Calculated properties

orthorhombic Cs3Rb2Ca2Cl9 in Cmc21, orthorhombic, no spin by r2SCAN+rVV10 → volumetric mass density 2.84 g/cm^3, atomisation energy per atom 3.77 eV/atom
triclinic Mn2Ge5O12 in P-1, triclinic by r2SCAN+U+rVV10 → E_f -1.91 eV/atom
Sr2CrNpO6 in I4/m by r2SCAN+U → E_f -3.16 eV/atom
orthorhombic UB2N4 in C222, orthorhombic by DFT (r2SCAN) → E_f -0.96 eV/atom
tetragonal KZnBi2 in I4/mmm, tetragonal by DFT (r2SCAN) → net magnetic moment μ 0.00 μB/atom
tetragonal Cs2IrCl6 in I4/mmm, tetragonal by r2SCAN+rVV10 → volumetric mass density 4.30 g/cm^3, atomisation energy per atom 3.45 eV/atom
orthorhombic Rb2Mn5Te6 in F222, orthorhombic by DFT (PBE) → average volume per atom 34.4 Å^3/atom
trigonal SrMg2Hf3N6 in P-3m1, trigonal by DFT (r2SCAN) → average volume per atom 12.2 Å^3/atom